Calculations on HoMnO3 (P63cm, #185) with optB86b-vdW yield a modulus of elasticity in shear (isotropic) of 73.1 GPa, a Young's modulus (isotropic average) of 191 GPa, a polycrystalline Poisson's ratio ν of 0.307, an elastic constant C11 of 222 GPa, an elastic constant C12 of 112 GPa and an elastic constant C13 of 130 GPa.

Calculations on α-CaB4O7 with rVV10 yield a calculated band-gap energy of 5.46 eV.

With PBEsol, harmonic, on the crystal relaxed again in that, we obtain for K4Nb6O17 (Pna21) (remark: without LO-TO splitting) a top zone-centre optical mode of 902 1/cm.

Calculations on Fe7C3 (Pnma, #62) with DFT (PBEsol) yield a ΔHf of -0.02 eV/atom.

Calculations on Heusler Co2MnSi (Fm-3m) with r2SCAN0 yield a μ_spin(Co) of 1.72 μ_B and a μ_spin(Mn) of 3.88 μ_B. Experiment gives it an ordered moment of 0.75 μB (Heusler, for Co) and an ordered moment of 3.57 μB (Heusler, for Mn).

With optB86b-vdW, we obtain for TiRh (P4/mmm) a net magnetization of 0.00 μB/atom.

Calculations on LiBH4 (Pnma) with PBE+D3 yield a ΔHf of -0.35 eV/atom. Measurements on it find a formation enthalpy of -45.6 kcal/mol (298 K).

Calculations on pyrite-type NiS2 (Pa-3) with HSEsol yield a calculated band-gap energy of 2.01 eV. In experiments on NiS2 (Pa-3), the band gap is 0.27 eV.